Relaxed structures from a DFT study of Mg on Ga's site next to a vacancy of Ga in GaP (F-43m)

They can include metastable forms and reference structures, such as a clean host or a free molecule. Learned potentials proposed many of the starting structures, and made any amorphous part.

A periodic cell (Ga126MgP128, charge -3, net moment 1 μB), relaxed in DD-r2SCAN (10.7% exact exchange):
255
Lattice="-10.8878 10.8878 10.8878 10.8878 -10.8878 10.8878 10.8878 10.8878 -10.8878" pbc="T T T"
Ga 10.888 8.175 -8.172
Ga 8.184 10.915 -8.181
P 9.528 9.534 -6.808
P 6.811 12.253 -6.804
Ga 13.606 8.163 -5.453
Ga 5.452 10.893 -5.452
Ga 8.169 8.171 -5.449
Ga 8.17 13.593 -5.417
P 6.792 4.087 -4.073
P 9.525 6.804 -4.083
P 14.96 6.802 -4.104
P 6.807 9.526 -4.084
P 9.531 12.232 -4.061
P 4.089 12.253 -4.088
Ga 5.404 2.748 -2.698
Ga 8.154 5.449 -2.718
Ga 13.621 5.436 -2.725
Ga 5.427 8.168 -2.73
Ga 10.893 8.161 -2.721
Ga 8.166 10.876 -2.713
Ga 5.444 13.611 -2.721
Ga 2.726 16.335 -2.725
P 6.789 1.372 -1.36
P 12.241 1.356 -1.358
P 17.694 1.364 -1.361
P 4.035 4.113 -1.36
P 9.523 4.082 -1.363
P 14.964 4.062 -1.363
P 6.79 6.803 -1.36
P 12.257 6.802 -1.363
P 4.079 9.525 -1.361
P 9.528 9.516 -1.353
P 6.806 12.248 -1.358
P 1.381 12.255 -1.363
P 4.087 14.978 -1.358
P 1.361 17.696 -1.363
Ga 2.653 8.108 -0.084
Ga -0.005 0.039 0.004
Ga 5.406 0.037 0.01
Ga 10.882 -0.001 0.003
Ga 16.34 0.009 -0.011
Ga 8.154 2.727 0.003
Ga 13.61 2.717 -0.006
Ga 2.587 2.856 0.041
Ga 5.405 5.449 0.004
Ga 10.891 5.443 -0.005
Ga 8.155 8.156 -0.002
Ga 5.434 10.879 -0.011
Ga 10.893 10.88 0.005
Ga 2.727 13.609 -0.006
P 4.025 1.418 1.344
P 1.18 4.263 1.336
P 12.25 -1.359 1.362
P 17.703 -1.352 1.357
P 1.357 -1.347 1.359
P 6.785 -1.341 1.36
P 9.522 1.365 1.362
P 14.981 1.368 1.358
P 6.791 4.087 1.359
P 12.254 4.088 1.358
P -1.066 6.509 1.39
P 4.047 6.808 1.356
P 9.526 6.801 1.357
P 1.355 9.491 1.357
P 6.795 9.516 1.357
P -1.357 12.228 1.359
P 4.076 12.238 1.358
P 9.528 12.244 1.361
P 1.356 14.965 1.359
P 6.802 14.969 1.362
P -1.357 17.693 1.357
Ga 5.444 -2.719 2.729
Ga 10.89 -2.721 2.73
Ga 2.72 0.021 2.721
Ga 8.163 0 2.729
Ga 13.621 0.009 2.714
Ga 5.422 2.723 2.721
Ga 10.892 2.729 2.716
Ga 16.364 2.743 2.701
Ga 0.026 2.776 2.703
Ga -2.626 5.439 2.719
Ga 2.667 5.418 2.703
Ga 8.156 5.443 2.716
Ga 13.626 5.454 2.716
Ga 0.004 8.069 2.719
Ga 5.416 8.147 2.706
Ga 10.89 8.161 2.719
Ga 2.7 10.855 2.701
Ga 8.159 10.873 2.712
Ga -0.01 13.593 2.716
Ga 5.435 13.598 2.714
Ga -2.718 16.329 2.719
Ga 2.714 16.328 2.716
P 6.805 -4.08 4.085
P 12.249 -4.084 4.084
P 4.08 -1.353 4.08
P 9.524 -1.362 4.085
P 14.985 -1.357 4.066
P 1.354 1.369 4.083
P 6.796 1.364 4.08
P 12.254 1.369 4.072
P -1.361 4.043 4.138
P 4.074 4.089 4.083
P 9.526 4.09 4.075
P 14.982 4.086 4.077
P -4.06 6.794 4.067
P 1.4 6.805 4.138
P 6.797 6.803 4.079
P 12.254 6.806 4.085
P -1.351 9.503 4.067
P 4.078 9.521 4.084
P 9.527 9.52 4.077
P 1.358 12.237 4.077
P 6.8 12.234 4.066
P -4.079 12.252 4.096
P -1.363 14.965 4.085
P 4.074 14.965 4.072
P -4.077 17.692 4.077
P 1.353 17.693 4.075
Ga 16.326 -5.435 5.445
Ga 13.628 -2.714 5.431
Ga 0.008 0.004 5.443
Ga 10.901 0 5.439
Ga 2.727 2.716 5.443
Ga 8.168 2.725 5.435
Ga 13.621 2.727 5.435
Ga 0.007 5.436 5.449
Ga 5.439 5.436 5.443
Ga 10.89 5.446 5.442
Ga -5.425 5.452 5.431
Ga -2.72 8.164 5.432
Ga 8.16 8.162 5.439
Ga -0.009 10.869 5.431
Ga 5.439 10.88 5.436
Ga 10.878 10.893 5.445
Ga 2.716 13.598 5.435
Ga 8.158 13.592 5.431
Ga -0.002 16.329 5.442
Ga 5.443 16.318 5.439
Ga 10.881 -5.438 5.471
Ga 8.186 -2.743 5.471
Ga 5.457 -0.013 5.456
Ga 2.738 8.161 5.471
Ga -5.454 10.897 5.452
Ga -2.733 13.614 5.456
P 12.238 -6.795 6.827
P 9.532 -4.089 6.832
P 14.968 -4.085 6.795
P 1.365 -1.363 6.807
P 6.814 -1.37 6.813
P 12.27 -1.357 6.77
P 4.089 1.355 6.809
P 9.529 1.371 6.784
P -4.085 4.083 6.814
P 1.369 4.075 6.819
P 6.806 4.078 6.807
P 12.253 4.084 6.802
P -6.799 6.807 6.803
P -1.361 6.805 6.81
P 4.1 6.8 6.827
P 9.527 6.806 6.805
P -4.084 9.528 6.804
P 1.36 9.528 6.814
P 6.805 9.525 6.804
P -1.364 12.243 6.803
P 4.079 12.242 6.8
P 6.801 14.949 6.77
P 1.36 14.966 6.802
Ga 10.795 -8.092 8.213
Ga 8.197 -5.54 8.192
Ga 13.535 -5.351 8.212
Ga 5.464 -2.769 8.169
Ga 10.983 -2.754 8.192
Ga 2.741 -0.015 8.177
Ga 8.212 -0.021 8.169
Ga 13.614 -0.01 8.154
Ga 0.008 2.715 8.174
Ga 5.458 2.703 8.177
Ga 10.895 2.71 8.162
Ga -2.722 5.448 8.168
Ga 2.729 5.436 8.174
Ga 8.17 5.438 8.167
Ga -5.451 8.179 8.169
Ga -0.004 8.165 8.168
Ga 5.455 8.165 8.175
Ga 10.882 8.177 8.17
Ga -2.735 10.894 8.169
Ga 2.72 10.887 8.167
Ga 8.163 10.904 8.158
Ga -0.004 13.605 8.163
Ga 5.454 13.605 8.154
P 12.218 -9.48 9.528
P 6.78 -4.167 9.461
P 4.106 -1.376 9.527
P 9.611 -1.337 9.461
P 6.819 1.338 9.527
P 1.369 1.351 9.533
P -1.36 4.082 9.531
P 4.092 4.074 9.533
P 9.53 4.074 9.525
P -4.087 6.813 9.53
P 1.361 6.803 9.531
P 6.815 6.803 9.534
P -6.817 9.543 9.527
P -1.369 9.53 9.53
P 4.083 9.525 9.53
P 9.528 9.541 9.528
P 9.615 -6.693 9.614
P 12.136 -4.172 9.614
Ga 8.223 -8.097 10.804
Ga 5.468 -5.46 10.867
Mg 8.345 -2.902 10.896
Ga 2.743 -2.729 10.89
Ga 5.484 -0.041 10.918
Ga 10.903 -0.025 10.867
Ga -2.722 2.72 10.89
Ga 2.73 2.713 10.898
Ga 8.172 2.7 10.89
Ga -5.443 5.449 10.891
Ga -0.002 5.446 10.894
Ga 5.451 5.438 10.893
Ga 10.889 5.44 10.883
Ga -8.171 8.177 10.891
Ga -2.734 8.178 10.895
Ga 2.724 8.165 10.889
Ga 8.175 8.176 10.885
P 9.523 -9.492 12.244
P 6.84 -6.8 12.245
P 4.103 -4.087 12.247
P 4.094 1.349 12.246
P 1.362 4.081 12.25
P -6.809 6.809 12.25
P 4.088 6.803 12.249
P 1.37 -1.367 12.25
P 6.834 -1.391 12.265
P 6.81 4.074 12.25
P -1.368 6.811 12.251
Ga 5.465 -2.704 13.61
Ga 2.729 0 13.617
Ga 8.148 -0.021 13.61
Ga -0.002 2.722 13.617
Ga 5.443 2.715 13.617
Ga -2.723 5.441 13.618
Ga 2.721 5.446 13.617
Ga 5.458 8.172 13.6
P 4.079 -1.365 14.984
P 1.363 1.362 14.974
P -1.36 4.082 14.972
P 4.081 4.08 14.974
Ga 2.717 -2.711 16.344
Ga 2.698 2.746 16.355
P 1.356 -1.349 17.703
P -1.36 1.363 17.683
P 4.072 1.372 17.7
Ga 2.695 0.039 19.078

A periodic cell (Ga126MgP128, charge -4), relaxed in DD-r2SCAN (10.7% exact exchange):
255
Lattice="-10.8878 10.8878 10.8878 10.8878 -10.8878 10.8878 10.8878 10.8878 -10.8878" pbc="T T T"
Ga 10.886 10.887 -10.886
Ga 10.883 8.171 -8.144
Ga 8.176 10.881 -8.147
P 12.24 6.806 -6.788
P 9.526 9.526 -6.785
P 6.808 12.244 -6.793
Ga 5.437 5.436 -5.434
Ga 10.84 5.453 -5.425
Ga 16.314 5.453 -5.431
Ga 8.154 8.143 -5.414
Ga 5.474 10.861 -5.405
Ga 5.448 16.324 -5.435
P 12.24 4.095 -4.074
P 4.091 6.812 -4.078
P 9.463 6.752 -4.105
P 14.953 6.806 -4.075
P 4.091 12.244 -4.073
P 9.522 12.244 -4.08
P 6.804 14.966 -4.077
P 6.825 9.526 -4.046
Ga 16.334 2.717 -2.715
Ga 10.865 2.758 -2.7
Ga 2.739 5.441 -2.727
Ga 8.078 5.494 -2.687
Ga 13.59 5.453 -2.674
Ga 5.526 8.094 -2.657
Ga 2.756 10.866 -2.697
Ga 5.45 13.601 -2.694
Ga 2.719 16.333 -2.718
Mg 10.761 8.253 -2.595
Ga 8.247 10.837 -2.617
P 6.804 1.371 -1.36
P 12.244 1.37 -1.359
P 4.087 4.086 -1.355
P 9.521 4.119 -1.356
P 14.982 4.066 -1.357
P 1.373 6.808 -1.361
P 4.12 9.521 -1.355
P 1.37 12.245 -1.36
P 6.788 12.249 -1.357
P 4.073 14.978 -1.357
P 12.27 6.752 -1.298
P 6.927 6.907 -1.259
P 9.282 9.49 -1.116
Ga 5.517 5.516 -0.082
Ga 10.782 10.837 -0.082
Ga 5.446 0.012 -0.005
Ga 10.886 0.013 0.005
Ga 16.337 -0.004 0.005
Ga 2.728 2.731 -0.013
Ga 13.608 2.725 0.016
Ga 8.171 2.763 -0.005
Ga 16.32 5.443 0.009
Ga 0.01 5.451 -0.009
Ga 13.58 8.143 0.011
Ga 2.763 8.168 -0.001
Ga 0.01 10.881 0
Ga 2.729 13.604 0.015
Ga 8.16 13.577 0.005
Ga -0.003 16.334 0.007
Ga 5.441 16.327 0.009
Ga 10.852 5.494 0.088
Ga 5.524 10.822 0.074
P 9.424 6.907 1.238
P 6.914 9.401 1.252
P 12.212 9.527 1.341
P 1.359 -1.359 1.367
P 6.809 -1.357 1.357
P 12.248 -1.358 1.363
P 17.695 -1.363 1.367
P -1.361 1.362 1.365
P 4.088 1.371 1.358
P 9.525 1.371 1.362
P 14.977 1.353 1.366
P 1.368 4.095 1.354
P 6.813 4.116 1.353
P 12.249 4.062 1.378
P -1.359 6.808 1.358
P 4.118 6.814 1.355
P 1.373 9.527 1.359
P 4.089 12.243 1.355
P 9.523 12.249 1.378
P 1.358 14.973 1.364
P 6.801 14.968 1.365
P -1.363 17.694 1.369
P 4.079 17.694 1.366
Ga 8.248 5.516 2.648
Ga 10.822 8.094 2.639
Ga 8.092 10.822 2.641
Ga 5.447 -2.714 2.718
Ga 10.885 -2.724 2.722
Ga 2.729 0.012 2.722
Ga 8.17 0.012 2.719
Ga 13.617 -0.006 2.735
Ga 0.01 2.738 2.712
Ga 10.894 2.723 2.74
Ga 16.338 2.713 2.735
Ga 5.468 2.754 2.697
Ga -2.718 5.446 2.722
Ga 13.599 5.436 2.728
Ga 2.753 5.47 2.697
Ga 0.011 8.172 2.719
Ga 5.501 8.257 2.664
Ga 2.735 10.895 2.728
Ga -0.007 13.605 2.72
Ga 5.436 13.599 2.729
Ga -2.732 16.331 2.733
Ga 2.708 16.341 2.739
P 6.81 6.814 4.048
P 9.52 9.521 4.045
P 6.8 -4.081 4.087
P 12.246 -4.082 4.083
P 4.093 -1.359 4.072
P 9.526 -1.359 4.086
P 14.977 -1.361 4.094
P 1.363 1.382 4.067
P 6.807 1.371 4.078
P 12.252 1.35 4.096
P -1.361 4.088 4.081
P 4.092 4.095 4.073
P 9.52 4.086 4.079
P 14.975 4.078 4.091
P -4.077 6.805 4.091
P 1.368 6.807 4.078
P 12.243 6.812 4.074
P -1.36 9.529 4.083
P 4.076 9.523 4.09
P 6.81 12.243 4.076
P 1.358 12.252 4.085
P -1.366 14.954 4.071
P 4.077 14.974 4.088
Ga 10.883 -5.443 5.447
Ga 8.161 -2.719 5.447
Ga 5.444 0.012 5.437
Ga 2.734 2.734 5.432
Ga 8.178 2.731 5.437
Ga 0.009 5.447 5.438
Ga 10.892 5.441 5.426
Ga 5.469 5.47 5.413
Ga -2.718 8.167 5.449
Ga 2.722 8.18 5.444
Ga 8.166 8.168 5.403
Ga 13.6 8.153 5.433
Ga -0.005 10.899 5.45
Ga 5.437 10.895 5.43
Ga 10.863 10.866 5.41
Ga -2.739 13.613 5.446
Ga 8.15 13.604 5.436
Ga 2.709 -2.687 5.456
Ga 13.621 -2.735 5.453
Ga 0.026 0.013 5.455
Ga 10.896 -0.008 5.457
Ga -2.706 2.713 5.457
Ga 13.62 2.71 5.457
Ga 2.706 13.625 5.459
P 6.801 -6.803 6.808
P 12.247 -6.806 6.804
P 9.525 -4.078 6.81
P 6.798 -1.359 6.806
P 12.259 -1.364 6.814
P 1.384 -1.325 6.782
P 4.099 1.382 6.802
P 9.527 1.358 6.81
P 1.364 4.087 6.801
P 6.812 4.095 6.797
P 12.25 4.082 6.806
P -6.805 6.806 6.807
P -1.359 6.804 6.808
P 4.087 6.807 6.797
P 9.527 6.808 6.792
P -4.085 9.529 6.805
P 1.353 9.53 6.812
P 6.806 9.527 6.793
P 12.24 9.524 6.795
P 9.525 12.245 6.796
P -1.363 12.258 6.809
P 4.08 12.252 6.807
P -4.1 14.95 6.804
Ga 2.711 0.013 8.14
Ga 8.158 -5.442 8.169
Ga 5.422 -2.717 8.17
Ga 10.898 -2.725 8.171
Ga 8.163 -0.001 8.167
Ga 0.005 2.703 8.16
Ga 5.453 2.738 8.156
Ga 10.896 2.717 8.17
Ga -2.718 5.432 8.171
Ga 2.727 5.447 8.157
Ga 8.174 5.451 8.156
Ga -5.444 8.164 8.168
Ga -0.004 8.17 8.17
Ga 5.447 8.172 8.155
Ga 10.883 8.163 8.155
Ga -2.728 10.901 8.168
Ga 2.716 10.899 8.17
Ga 8.166 10.881 8.155
Ga -5.462 13.611 8.159
P 9.527 -6.804 9.526
P 6.797 -4.082 9.529
P 4.063 -1.362 9.527
P 9.527 -1.363 9.527
P 1.357 1.356 9.531
P 6.8 1.362 9.526
P -1.363 4.073 9.528
P 4.085 4.088 9.526
P 9.527 4.084 9.526
P -4.083 6.803 9.529
P 1.358 6.804 9.525
P 6.807 6.808 9.524
P 12.243 6.809 9.528
P -6.808 9.528 9.527
P -1.364 9.533 9.529
P 4.083 9.529 9.525
P 9.526 9.524 9.526
P 6.812 12.241 9.527
Ga 8.167 -8.168 10.891
Ga 8.161 -2.723 10.887
Ga 5.424 -0.007 10.878
Ga 2.708 2.713 10.871
Ga 8.163 2.72 10.886
Ga -0.005 5.432 10.884
Ga 5.443 5.446 10.884
Ga -8.169 8.169 10.893
Ga -2.722 8.167 10.887
Ga 2.717 8.167 10.884
Ga 8.166 8.165 10.892
P 6.798 -1.363 12.246
P 4.07 1.356 12.245
P 9.526 1.353 12.241
P 1.355 4.078 12.249
P 6.8 4.081 12.247
P -1.364 6.803 12.249
P 4.074 6.805 12.243
P 6.806 -6.807 12.253
P 4.09 -4.083 12.268
Ga 5.442 -2.728 13.618
Ga 2.683 -0.027 13.579
Ga 8.16 -0.004 13.605
Ga -0.029 2.713 13.604
Ga 5.43 2.713 13.603
Ga -2.731 5.439 13.612
Ga 2.713 5.436 13.605
Ga 5.435 8.159 13.611
P 4.072 -1.361 14.964
P 1.351 1.356 14.962
P 6.799 1.353 14.964
P -1.366 4.09 14.981
P 4.075 4.078 14.967
P 6.785 6.805 14.963
Ga 5.431 -0.006 16.324
Ga 2.708 2.71 16.321
P 4.069 1.35 17.689
Ga 2.708 -0.008 19.045
Ga -0.004 2.717 19.045
P 1.356 1.358 20.415

A periodic cell (Ga126MgP128, charge -4), relaxed in r2SCAN:
255
Lattice="-10.9039 10.9039 10.9039 10.9039 -10.9039 10.9039 10.9039 10.9039 -10.9039" pbc="T T T"
Ga 10.901 10.903 -10.902
Ga 10.899 8.183 -8.156
Ga 8.187 10.897 -8.158
P 12.257 6.816 -6.797
P 9.54 9.54 -6.794
P 6.818 12.261 -6.802
Ga 5.445 5.444 -5.442
Ga 10.855 5.462 -5.432
Ga 16.337 5.461 -5.438
Ga 8.165 8.155 -5.422
Ga 5.482 10.877 -5.413
Ga 5.456 16.348 -5.443
P 12.257 4.102 -4.08
P 17.714 4.091 -4.086
P 4.098 6.822 -4.083
P 9.476 6.763 -4.109
P 14.974 6.816 -4.08
P 6.835 9.54 -4.051
P 4.097 12.262 -4.078
P 9.536 12.261 -4.085
P 6.814 14.988 -4.083
Ga 16.357 2.721 -2.718
Ga 10.88 2.762 -2.703
Ga 2.743 5.449 -2.731
Ga 8.088 5.503 -2.69
Ga 13.609 5.461 -2.678
Ga 5.534 8.105 -2.66
Ga 2.76 10.882 -2.701
Ga 5.458 13.621 -2.697
Ga 2.722 16.356 -2.721
Mg 10.776 8.266 -2.599
Ga 8.259 10.852 -2.62
P 6.813 1.374 -1.362
P 12.262 1.372 -1.36
P 4.093 4.093 -1.356
P 9.534 4.126 -1.357
P 15.003 4.072 -1.358
P 1.375 6.819 -1.363
P 4.127 9.534 -1.356
P 1.371 12.263 -1.361
P 6.798 12.265 -1.359
P 4.078 15 -1.358
P 12.286 6.763 -1.299
P 6.941 6.921 -1.257
P 9.292 9.501 -1.115
Ga 5.525 5.525 -0.082
Ga 10.798 10.852 -0.082
Ga 5.454 0.012 -0.005
Ga 10.901 0.013 0.006
Ga 16.36 -0.005 0.006
Ga 2.732 2.735 -0.013
Ga 13.627 2.729 0.017
Ga 8.182 2.767 -0.005
Ga 0.009 5.459 -0.008
Ga 16.344 5.451 0.01
Ga 2.766 8.18 0
Ga 13.6 8.155 0.012
Ga 0.009 10.898 0
Ga 2.733 13.624 0.016
Ga 8.172 13.597 0.006
Ga -0.004 16.357 0.008
Ga 5.448 16.351 0.009
Ga 10.867 5.503 0.089
Ga 5.532 10.838 0.074
P 9.434 6.921 1.236
P 6.929 9.412 1.248
P 12.228 9.54 1.343
P 1.361 -1.361 1.37
P 6.818 -1.358 1.359
P 12.266 -1.361 1.365
P 17.721 -1.365 1.37
P -1.363 1.364 1.368
P 4.093 1.374 1.36
P 9.539 1.374 1.364
P 14.999 1.355 1.369
P 1.37 4.102 1.356
P 6.823 4.123 1.354
P 12.266 4.068 1.38
P -1.361 6.819 1.361
P 4.125 6.825 1.357
P 1.374 9.541 1.361
P 4.095 12.26 1.357
P 9.536 12.265 1.379
P 1.359 14.995 1.367
P 6.81 14.99 1.367
P -1.366 17.72 1.371
P 4.084 17.72 1.368
Ga 10.837 8.105 2.643
Ga 8.103 10.838 2.645
Ga 5.455 -2.718 2.723
Ga 10.901 -2.728 2.726
Ga 2.732 0.013 2.726
Ga 8.182 0.012 2.723
Ga 13.637 -0.006 2.74
Ga 0.009 2.742 2.716
Ga 10.91 2.727 2.744
Ga 16.362 2.717 2.74
Ga 5.476 2.759 2.701
Ga 13.619 5.444 2.733
Ga -2.722 5.454 2.727
Ga 2.757 5.479 2.7
Ga 8.259 5.525 2.651
Ga 0.01 8.184 2.723
Ga 5.51 8.271 2.667
Ga 2.738 10.911 2.733
Ga -0.008 13.625 2.724
Ga 5.444 13.619 2.733
Ga -2.736 16.355 2.737
Ga 2.712 16.365 2.744
P 9.533 9.534 4.05
P 6.809 -4.087 4.093
P 12.264 -4.088 4.089
P 4.098 -1.36 4.079
P 9.539 -1.361 4.092
P 14.999 -1.364 4.101
P 1.365 1.384 4.073
P 6.817 1.374 4.084
P 12.269 1.352 4.103
P -1.363 4.094 4.087
P 4.098 4.102 4.079
P 9.533 4.093 4.084
P 14.996 4.084 4.097
P -4.084 6.815 4.098
P 1.37 6.818 4.085
P 6.82 6.825 4.052
P 12.26 6.822 4.079
P -1.363 9.543 4.089
P 4.082 9.537 4.095
P 1.36 12.271 4.092
P 6.82 12.26 4.081
P -1.369 14.976 4.078
P 4.082 14.996 4.095
Ga 5.452 0.013 5.445
Ga 2.737 2.739 5.44
Ga 8.19 2.736 5.445
Ga 10.908 5.449 5.434
Ga 0.009 5.455 5.447
Ga 5.477 5.479 5.42
Ga 8.178 8.18 5.411
Ga 13.619 8.165 5.441
Ga 5.444 10.911 5.439
Ga 10.878 10.882 5.418
Ga 8.161 13.623 5.445
Ga 10.898 -5.451 5.455
Ga 2.712 -2.691 5.465
Ga 8.172 -2.723 5.455
Ga 13.64 -2.739 5.462
Ga 0.026 0.014 5.463
Ga 10.911 -0.009 5.465
Ga -2.71 2.717 5.466
Ga 13.64 2.714 5.466
Ga -2.723 8.179 5.457
Ga 2.725 8.192 5.452
Ga -0.006 10.915 5.458
Ga -2.744 13.633 5.454
Ga 2.709 13.645 5.468
P 12.264 -6.816 6.814
P 9.538 -4.084 6.821
P 6.807 -1.361 6.817
P 12.277 -1.366 6.824
P 1.384 -1.327 6.793
P 4.104 1.384 6.812
P 9.54 1.36 6.82
P 1.365 4.092 6.812
P 6.821 4.102 6.807
P 12.267 4.088 6.816
P -6.816 6.816 6.817
P -1.361 6.814 6.818
P 4.093 6.818 6.807
P 9.54 6.818 6.802
P -4.092 9.543 6.816
P 1.355 9.545 6.823
P 6.816 9.541 6.803
P 12.257 9.537 6.804
P -1.366 12.276 6.819
P 4.086 12.271 6.817
P 9.538 12.262 6.806
P -4.107 14.972 6.815
Ga 8.17 -5.45 8.181
Ga 5.429 -2.721 8.182
Ga 10.913 -2.729 8.183
Ga 2.715 0.014 8.152
Ga 8.175 -0.001 8.18
Ga 0.005 2.707 8.173
Ga 5.461 2.743 8.168
Ga 10.912 2.721 8.182
Ga -2.722 5.44 8.183
Ga 2.731 5.455 8.169
Ga 8.186 5.459 8.168
Ga -5.453 8.176 8.18
Ga -0.005 8.182 8.182
Ga 5.454 8.184 8.167
Ga 10.898 8.175 8.168
Ga -2.732 10.917 8.18
Ga 2.719 10.915 8.183
Ga 8.177 10.897 8.168
Ga -5.471 13.631 8.171
P 9.54 -6.814 9.54
P 6.806 -4.088 9.543
P 4.068 -1.364 9.542
P 9.541 -1.365 9.542
P 1.358 1.357 9.545
P 6.809 1.364 9.54
P -1.365 4.078 9.543
P 4.09 4.094 9.54
P 9.541 4.09 9.541
P -4.09 6.812 9.544
P 1.359 6.814 9.539
P 6.817 6.819 9.538
P 12.26 6.819 9.543
P -6.818 9.543 9.542
P -1.366 9.547 9.544
P 4.088 9.543 9.54
P 9.54 9.538 9.54
P 6.822 12.259 9.541
Ga 8.179 -8.18 10.907
Ga 8.172 -2.727 10.903
Ga 5.432 -0.007 10.894
Ga 2.711 2.717 10.887
Ga 8.174 2.724 10.902
Ga -0.006 5.44 10.9
Ga 5.451 5.454 10.899
Ga -8.182 8.181 10.909
Ga -2.726 8.179 10.904
Ga 2.72 8.179 10.9
Ga 8.178 8.177 10.908
P 6.816 -6.817 12.272
P 4.096 -4.09 12.287
P 6.807 -1.365 12.264
P 4.075 1.358 12.263
P 9.54 1.355 12.259
P 1.356 4.084 12.267
P 6.809 4.087 12.265
P -1.367 6.812 12.267
P 4.08 6.815 12.261
Ga 5.449 -2.733 13.638
Ga 2.686 -0.027 13.599
Ga 8.171 -0.005 13.625
Ga -0.03 2.717 13.623
Ga 5.437 2.717 13.623
Ga -2.736 5.447 13.633
Ga 2.716 5.444 13.625
Ga 5.443 8.171 13.632
P 4.077 -1.364 14.986
P 1.352 1.358 14.984
P 6.808 1.355 14.986
P -1.369 4.096 15.003
P 4.08 4.084 14.989
P 6.795 6.814 14.985
Ga 5.438 -0.006 16.348
Ga 2.711 2.714 16.345
P 4.074 1.352 17.716
Ga 2.712 -0.009 19.073
Ga -0.005 2.721 19.073
P 1.357 1.36 20.444
